First-principles data

r2SCAN on HSE06 geometries run on monoclinic zirconia (P2_1/c, #14), Ti_Zr-O_i pair, charge +1, spin 1/2, about C1 symmetry, nucleus: Zr with 8 O at 2.10 to 2.37 Å, 2.2 Å from the atom with the most spin (remark: the isotropic part is numerically unsure by about 3 MHz; the isotropic part lacks core polarization; in a test radical the isotropic part was over 25% off the all-electron value) finished: isotropic ⁹¹Zr hyperfine coupling a = 8.25 MHz
r2SCAN on HSE06 geometries run on HfZrO4 (Pc), Si on Hf's site next to Si on Hf's site, polar orthorhombic phase, Hf and Zr in alternate (001) planes, charge -1, spin 1/2, about C1 symmetry, nucleus: Zr with 8 O at 2.15 to 2.62 Å, with the most spin (remark: hardly checked against measurements for such a metal; this charge is never the stable one; much of the isotropic part may be the PAW potential's error; the isotropic part is numerically unsure by about 3 MHz; the orbital term is left out, and may be large; the isotropic part lacks core polarization; in a test radical the isotropic part was over 25% off the all-electron value) finished: isotropic ⁹¹Zr hyperfine coupling a = 111 MHz